compound	space group	case	method	remark	result
defect chalcopyrite zinc thiogallate	-	+2% (001) biaxial strain	DFT-r2SCAN	-	calculated bandgap energy 2.8 eV
PtPb	P6₃/mmc	with the lattice vectors of PtSn	SCAN	-	electronic DOS in a window of about ±0.2 eV centered on the Fermi energy 0.420 states/eV per atom; mean carrier speed at the Fermi energy 8.965 10⁵ m/s
AgCd₂AlTe₄	Amm2	-	MACE-MPA-0 (machine-learned potential)	-	E_form -0.4 eV/atom
ordered SnS₀.₂₅Se₀.₂₅Te₀.₅	Pm	-	r2SCAN+rVV10	-	mean atomic volume 29 Å³/atom
SnSi₃CGe₃	Pmm2	-	PET-OMAD-S (machine-learned potential)	-	arithmetic mean of the Voigt and Reuss shear moduli 50.10 GPa; isotropic Young's modulus in the Voigt–Reuss–Hill (VRH) scheme 125.6 GPa
Hf3Co3GeSi2	P-6	-	DFT-PBEsol	-	mean atomic volume 14 Å³/atom
ordered CdSn₀.₅Ge₀.₅O₃	R3	+1% (0001) biaxial strain	PBE+D3+SOC	-	hole conductivity effective mass (directional harmonic mean) 2.213 m_e
ordered Hf₀.₅Ti₀.₅Sn₀.₅Si₀.₅O₄	I-4m2	-	DFT-r2SCAN	doubtful: the k-points may have missed a band edge, or a crossing of bands	me* 2.94 m_e